First-principles data

Crystal	Case	Method	Remark	Smallest bond length d(Mo–Mo) [angstrom]	max. Mo-Mo bond distance [angstrom]	Mo–C bond length to the adsorbate [angstrom]	Mo–O bond length to the adsorbate [angstrom]
pristine Mo(110)	surface Mo atom (bonded to 10 Mo, and to C and O of the adsorbate; 0.1 Å above the adsorbate-free surface's top heavy atom; one of 6 alike) beside the adsorbed product of the step W(CO)6 → W(CO)5* + CO*, adsorption density 0.89 nm⁻²	r²SCAN+rVV10	the product may have lower forms	2.61	3.21	2.18	2.36